Computed values

| crystal | symmetry | theory | remark | enthalpy of formation [eV per atom] |
|---|---|---|---|---|
| YCuSe2 | C2/m | PET-OMAD-S (machine-learned potential) | - | -1.25 |
| Fr2ZrH6 | P-3m1 | DFT-PBEsol | - | -0.02 |
| Hf2GeSi2 | P4/mbm | DFT-PBEsol | - | -0.46 |
| Au4Cu2Li3 | C2/m | PET-OMat-S (machine-learned potential) | - | -0.35 |
| delafossite AgScO2 | R-3m | DFT-PBEsol | - | -2.33 |
| Ga5Sb2AsSe3 | Pmm2 | DFT (LDA) | doubtful: it includes the strain energy of another functional's geometry | -0.31 |
| Pd2Ni3B2 | C2/m | DFT-PBEsol | - | -0.28 |
| Ag3SCl2 | Immm | DFT (LDA) | doubtful: it includes the strain energy of another functional's geometry | -0.31 |
| Sc3RuIr2Al3 | P-62m | DFT-PBEsol | - | -0.79 |
| Hg2Zn3S2Se3 | Imm2 | PET-OMat-S (machine-learned potential) | - | -0.50 |
| Ti4Ru | R-3m | DFT-PBEsol | - | -0.33 |
| HfFeRhAl | F-43m | RPA@r²SCAN | - | -0.72 |
| LiGeBiS3 | P3m1 | GAM | - | -0.42 |
| Y3NiAl3Ge2 | P-62m | DFT-PBEsol | - | -0.80 |
| SnTe3 | Cmcm | DFT (r2SCAN) | doubtful: it includes the strain energy of another functional's geometry | -0.06 |
| KHTeO3 | P-1 | TM | doubtful: it includes the strain energy of another functional's geometry | -1.35 |